First-principles data

a-SiO$_{2}$ with an OH site density of 4.1 sites/nm², reaction Ru(tmm)(CO)3 → Ru(tmm)(CO)2* + CO (Ru(tmm)(CO)3 = tricarbonyl(trimethylenemethane)ruthenium) at a full inhibitor layer of trimethoxy(phenyl)silane (bound by SiPh(OMe)3 + H* → SiC8H11O2* + CH4O; 2.1 per nm²), less one molecule per cell,, 1.45 nm² cell, gas at 10 Pa by transition-state theory on HSE06-D3(BJ)//r2SCAN+rVV10 (remark: not checked against measurements; an unconfirmed saddle; one patch of a glass that a learned potential made; the reference layer relaxed to a lower form; the slab has a lower form; with estimated vibrations) -> common logarithm of the forward reaction rate coefficient (per second, from the adsorbed state) at 250 °C -4.9
a-TiO$_{2}$ with an OH site density of 4.1 sites/nm², reaction Ru(tmm)(CO)3 → Ru(tmm)(CO)2* + CO (Ru(tmm)(CO)3 = tricarbonyl(trimethylenemethane)ruthenium) at a full inhibitor layer of ethanol (bound by EtOH + OH* → C2H5O* + H2O; 4.1 per nm²), less one molecule per cell,, 1.46 nm² cell, gas at 10 Pa by transition-state theory on ωB97M-V//r2SCAN+rVV10 (remark: not checked against measurements; an unconfirmed saddle; one patch of a glass that a learned potential made; with estimated vibrations) -> common logarithm of the forward reaction rate coefficient (per second, from the adsorbed state) at 250 °C -1.6
a-HfO$_{2}$ with an OH site density of 6.7 sites/nm², reaction [C5H7O2]* + MoCl5 → Cl* + [C5H7O2]MoCl4* at a full inhibitor layer of acetylacetone (enol) (bound by Hacac + OH* → C5H7O2* + H2O; 3.3 per nm²), less one molecule per cell,, 1.19 nm² cell, gas at 10 Pa by transition-state theory on optB88-vdW//r2SCAN+rVV10 (remark: not checked against measurements; its electronic state is in doubt; one patch of a glass that a learned potential made; with estimated vibrations) -> common logarithm of the forward reaction rate coefficient (per second, from the adsorbed state) at 400 °C 5.0
a-Al$_{2}$O$_{3}$ with an OH site density of 7.2 sites/nm², reaction [C3H7O]* + MoO2Cl2 → Cl* + [C3H7O]MoO2Cl at a full inhibitor layer of isopropanol (bound by iPrOH + OH* → C3H7O* + H2O; 3.6 per nm²), 1.11 nm² cell, gas at 10 Pa by transition-state theory on optB88-vdW//r2SCAN+rVV10 (remark: not checked against measurements; from a constrained structure, not a true saddle; one patch of a glass that a learned potential made; the constraint may raise the top; the slab has a lower form; the true top may be higher; with estimated vibrations) -> common logarithm of the forward reaction rate coefficient (per second, from the adsorbed state) at 400 °C 8.2